Computed values

dissociation of adsorbed CH<sub>3</sub>OH into adsorbed CH<sub>3</sub>O and H on CO-precovered Rh(211) (9.4 CO per nm²), 1.07 nm² cell
functional: harmonic transition-state theory on optB88-vdW//rev-vdW-DF2
remark: the same calculation in rev-vdW-DF2 missed its lab check on clean surfaces' barriers; the layer rearranges into a higher form than its reference, and a lower one may exist
200 °C forward rate constant, log10(k/s⁻¹): 4.3
300 °C forward rate constant, log10(k/s⁻¹): 5.7
400 °C forward rate constant, log10(k/s⁻¹): 6.7
log10(k<sub>rev</sub>/s⁻¹) at 300 °C, per site at unit coverages: 8.5

reaction Ir(EtCp)(cod)* → Ir(cyclo[CCH2CH2CHCHCH2CH2CH])(EtCp)* + H* on Ir(111) precovered with 5.6 CO per nm², 1.61 nm² cell, cod: 1,5-cyclooctadiene
functional: harmonic transition-state theory on r²SCAN+rVV10//rev-vdW-DF2
remark: the same calculation in rev-vdW-DF2 missed its lab check on clean surfaces' barriers; the barrier may be too high, as the path starts above the reactants' lowest state; may be too fast, as any rise to the separated fragments isn't counted
200 °C forward rate constant, log10(k/s⁻¹): 4.4
300 °C forward rate constant, log10(k/s⁻¹): 5.8
400 °C forward rate constant, log10(k/s⁻¹): 6.8

reaction Ru(CH3)Cp(CO)2* → RuCp(CO)2* + CH3* on Ru(0001) precovered with 1.9 (Cp) per nm², 1.59 nm² cell
functional: harmonic transition-state theory on rev-vdW-DF2
remark: this method missed its lab check on clean surfaces' barriers; may be too fast, as any rise to the separated fragments isn't counted
200 °C forward rate constant, log10(k/s⁻¹): 7.0
300 °C forward rate constant, log10(k/s⁻¹): 8.1
400 °C forward rate constant, log10(k/s⁻¹): 8.8
log10(reaction probability per collision from the gas) at 300 °C, site blocking by the layer ignored: 0.0

reaction SiH<sub>3</sub>CH<sub>3</sub>* → CH<sub>3</sub>* + SiH<sub>3</sub>* on Si-terminated Mo<sub>3</sub>Si(110) precovered with 3.7 PF<sub>3</sub> per nm², 1.35 nm² cell
functional: harmonic transition-state theory on rev-vdW-DF2
remark: this method missed its lab check on clean surfaces' barriers; the layer rearranges into a higher form than its reference, and a lower one may exist
200 °C forward rate constant, log10(k/s⁻¹): 0.7
300 °C forward rate constant, log10(k/s⁻¹): 2.8
400 °C forward rate constant, log10(k/s⁻¹): 4.2
log10(k<sub>rev</sub>/s⁻¹) at 300 °C, per site at unit coverages: 5.1
log10(reaction probability per collision from the gas) at 300 °C, site blocking by the layer ignored: -6.7

surface step Co(CH<sub>2</sub>CHCH<sub>2</sub>)(CO)<sub>3</sub>(ads) → Co(CH<sub>2</sub>CHCH<sub>2</sub>)(CO)<sub>2</sub>(ads) + CO(ads) on Co/Si-terminated CoSi(100) with a preadsorbed CH<sub>2</sub>CHCH<sub>2</sub> coverage of 2.6 nm⁻², 1.56 nm² cell
functional: harmonic transition-state theory on RPBE//rev-vdW-DF2
remark: the barrier may be too high, as the path starts above the reactants' lowest state; may be too fast, as any rise to the separated fragments isn't counted; the reactant is unbound in this method, so this means little
200 °C forward rate constant, log10(k/s⁻¹): 7.4
300 °C forward rate constant, log10(k/s⁻¹): 8.5
400 °C forward rate constant, log10(k/s⁻¹): 9.3

decomposition of surface-bound CHNCH to surface-bound CHNC and hydrogen adatom on Pt(111)
functional: harmonic transition-state theory on RPBE//rev-vdW-DF2
200 °C forward rate constant, log10(k/s⁻¹): 4.1
300 °C forward rate constant, log10(k/s⁻¹): 5.7
400 °C forward rate constant, log10(k/s⁻¹): 6.9
log10(k<sub>rev</sub>/s⁻¹) at 300 °C, per site at unit coverages: 6.9

decomposition of adsorbed SiH<sub>2</sub>(CH<sub>3</sub>)<sub>2</sub> to adsorbed SiH<sub>2</sub>CH<sub>3</sub> and adsorbed CH<sub>3</sub> on the Ni(111) surface
functional: harmonic transition-state theory on r²SCAN+rVV10//rev-vdW-DF2
remark: the same calculation in rev-vdW-DF2 missed its lab check on barriers; the path may rise further; it probably has a faster way to split; only an estimate, as no saddle converged; further bonds break past the saddle
200 °C forward rate constant, log10(k/s⁻¹): 11.4
300 °C forward rate constant, log10(k/s⁻¹): 11.5
400 °C forward rate constant, log10(k/s⁻¹): 11.6
log10(k<sub>rev</sub>/s⁻¹) at 300 °C, per site at unit coverages: -2.4
log10 of the reactive sticking probability at 300 °C: -0.5

SiHI(ads) → SiI(ads) + H(ads) on HfSi(210) (Si termination, b < c < a setting)
functional: harmonic transition-state theory on RPBE//rev-vdW-DF2
200 °C forward rate constant, log10(k/s⁻¹): 8.7
300 °C forward rate constant, log10(k/s⁻¹): 9.6
400 °C forward rate constant, log10(k/s⁻¹): 10.1
log10(k<sub>rev</sub>/s⁻¹) at 300 °C, per site at unit coverages: 11.4

reaction TiCpCl* → Ti(Cp)* + Cl* on Si/Ti-terminated Ti5Si3(0001)
functional: harmonic transition-state theory on RPBE//rev-vdW-DF2
remark: the program warned about an electronic state
200 °C forward rate constant, log10(k/s⁻¹): 11.3
300 °C forward rate constant, log10(k/s⁻¹): 11.7
400 °C forward rate constant, log10(k/s⁻¹): 11.9
log10(k<sub>rev</sub>/s⁻¹) at 300 °C, per site at unit coverages: 1.9

acetylacetonate release SiHOC(CH<sub>3</sub>)(CHC(CH<sub>3</sub>)(O))* → acac* + SiH* on mixed Co/Si-terminated CoSi<sub>2</sub>(110), acac: acetylacetonate
functional: harmonic transition-state theory on RPBE//rev-vdW-DF2
remark: the surface itself rearranges; only an estimate, as no saddle converged
200 °C forward rate constant, log10(k/s⁻¹): 9.1
300 °C forward rate constant, log10(k/s⁻¹): 9.7
400 °C forward rate constant, log10(k/s⁻¹): 10.2
log10(k<sub>rev</sub>/s⁻¹) at 300 °C, per site at unit coverages: 4.5

the reaction HfH(cyclo[CCHCHCHCH])(Cp)* → HfH(cyclo[CCHCHCHCH])* + (Cp)* on Hf/N-terminated HfN(100)
functional: harmonic transition-state theory on optB88-vdW//rev-vdW-DF2
remark: the same calculation in rev-vdW-DF2 missed its lab check on barriers
200 °C forward rate constant, log10(k/s⁻¹): 5.2
300 °C forward rate constant, log10(k/s⁻¹): 6.6
400 °C forward rate constant, log10(k/s⁻¹): 7.6
log10(k<sub>rev</sub>/s⁻¹) at 300 °C, per site at unit coverages: 8.9

N(CH<sub>3</sub>)<sub>2</sub>-elimination step of adsorbed Mo((CH<sub>3</sub>)<sub>3</sub>CN)2(N(CH<sub>3</sub>)<sub>2</sub>)2 on Mo(321) at an H areal density of 7.8 nm⁻², yielding Mo((CH<sub>3</sub>)<sub>3</sub>CN)2(N(CH<sub>3</sub>)<sub>2</sub>)* and N(CH<sub>3</sub>)<sub>2</sub>*, 1.67 nm² cell
functional: harmonic transition-state theory on r²SCAN+rVV10//rev-vdW-DF2
remark: the same calculation in rev-vdW-DF2 missed its lab check on clean surfaces' barriers; the barrier may be far too high, as the path may not begin at the reactant's lowest pose; the saddle has no imaginary mode on a rigid slab; may be too fast, as any rise to the separated fragments isn't counted
200 °C forward rate constant, log10(k/s⁻¹): 8.0
300 °C forward rate constant, log10(k/s⁻¹): 8.6
400 °C forward rate constant, log10(k/s⁻¹): 9.1
log10(reaction probability per collision from the gas) at 300 °C, site blocking by the layer ignored: 0.0